Task: estimate the r2SCAN+rVV10 result for the band of the C-C stretch of CH3 bonded to C (mixed with the N-C stretch of CH2 bonded to C and N; rock of CH3 bonded to C; the lower in wavenumber of 2 such; one mode per cell) at the reacting site before the step O-H* + O-Hf(NEtMe)3* → (O)2Hf(NEtMe)2* + HNEtMe (earlier: Hf(NEtMe)4 binds at O-H and loses NEtMe as HNEtMe) on amorphous SiO2 with 4.1 OH per nm² (1.5 nm² cell) (remark: one small patch, and a learned potential made the glass).
Answer: mean bond length ⟨r⟩ of the stretching bonds 1.524 Å, Cartesian IFC between the bonded atoms in the bond direction 17.7 eV/Å² and proportion of the band due to the named motion 26 %

Task: estimate the r2SCAN+rVV10 result for the band of the antisymmetric Si-N stretch of NH bonded to two Si (one mode per cell) at the reacting site after the step N-H* + SiH3(NiPr2) → N-SiH3* + HNiPr2 on (0001) face of beta-Si3N4 carrying 6.0 NH2 sites and 6.0 NH sites per nm² (1.5 nm² cell) (remark: the product may have lower forms).
Answer: mean bond length ⟨r⟩ of the stretching bonds 1.713 Å, Cartesian IFC between the bonded atoms in the bond direction 21.6 eV/Å² and proportion of the band due to the named motion 74 %

Task: estimate the GGA-PBEsol result for the band of the C-H stretch of CH3 bonded to three Mo (one mode per cell) at the reacting site after the step OMe* → O* + CH3* (earlier: OMe is adsorbed alone) on clean (110) surface of molybdenum (1.1 nm² cell) (remark: the product may have lower forms).
Answer: mean bond length ⟨r⟩ of the stretching bonds 1.108 Å

Task: estimate the rev-vdW-DF2 result for the band of the antisymmetric Mo-Cl stretch of Cl bonded to Cu and Mo (one mode per cell) at the reacting site after the step MoO2Cl2 → MoOCl2* + O* on bare Cu(111) (0.9 nm² cell) (remark: the product may have lower forms).
Answer: mean bond length ⟨r⟩ of the stretching bonds 2.313 Å